First-principles data

- GeSSe, As incorporated on the Se sublattice (As_{Se}) in a sheet, site fraction 1/12: HSE net spin moment of the cell 1 μB, largest spin moment on one atom 0.065 μB
- (100) MnFe6 surface [#12], film thickness 8.7 Å: GGA-PBEsol work function 4.41 eV